DFT results

Formula, Space group, Method, Result
Zr2CN, R-3m, r2SCAN, mean Bader basin volume (Zr) 11.4 Å³; mean Bader basin volume (C) 14.3 Å³; mean Bader basin volume (N) 13.2 Å³
Ba2EuNpO6, P-1, r²SCAN+U, states at the Fermi level 0.53 per eV per atom